DFT results

SSeTi [P3m1, trigonal] by vdW-DF2 → volume 23.3 Å³/atom
CsGaTe2 [C2/c], -2% biaxial strain in the (010) plane by PBE+D3(BJ) (remark: doubtful) → hole effective mass (harmonic mean over directions) 0.784 m_e